First-principles data

| Formula | Symmetry | Case | Functional | Remark | Result |
|---|---|---|---|---|---|
| KHfF5 | Immm | - | BLYP+U | - | theoretical energy gap 6.63 eV |
| GaAl₃B₂P₆ | P3m1 | - | GGA-PBEsol | - | lowest zone-center optical phonon frequency (negative if imaginary) 59.94 cm^-1 |
| Ga₄Al₂N₃P₃ | C222 | - | GGA-PBEsol | - | Debye temperature Θ_D from the average sound velocity 520.7 K |
| Ag₄Ta₂AsPO₁₂ | P1 | - | GGA-PBEsol | - | cell volume per atom 14.0 A^3/atom |
| Pd5Sn | C2/m | - | r²SCAN | - | lowest zone-center optical phonon frequency (negative if imaginary) 78.93 cm^-1 |
| Pb2CdSe2Te | P-3m1 | - | r²SCAN | - | lowest zone-center optical phonon frequency (negative if imaginary) 33.07 cm^-1 |
| PtIr₂Cu₃ | P6̄m2 | - | r²SCAN | - | E_f 0.04 eV/atom |
| Rb2PbSb2 | Ibam | - | vdW-DF-C09 | - | cell volume per atom 43.3 A^3/atom |
| Cu₂TeBr₆ | R3̄ | - | M05 | - | theoretical energy gap 3.54 eV |
| Sr₂As₂O₂S₃ | C2/m | - | GGA-PBEsol | - | cell volume per atom 19.7 A^3/atom |
| Y6NbSe12 | R-3 | - | HSE | - | N(E) within ~0.4 eV of E_F 0.426 states/eV per atom |
| CuC₄N₃ | Ima2 | - | rVV10 | - | lowest zone-center optical phonon frequency (negative if imaginary) 60.23 cm^-1 |
| CdZn₂STe₂ | I4̄m2 | uniaxially strained by -1.5% along [001] | Stillinger-Weber (force field) | - | cell volume per atom 26.9 A^3/atom |
| In₃AlP₂As₂ | Cmm2 | - | GGA-PBEsol | without LO-TO splitting | highest optical phonon frequency at Γ 385 cm^-1 |
| SrMnCuP₂ | I4̄m2 | - | GGA-PBEsol | not the ground state | aggregate shear-wave velocity V_S 2.736 km/s; Debye temperature Θ_D from the average sound velocity 349.9 K |
| BaSr₇Ge₁₆ | Pm | - | GGA-PBEsol | - | theoretical lowest direct band-gap energy E_dir 0.536 eV |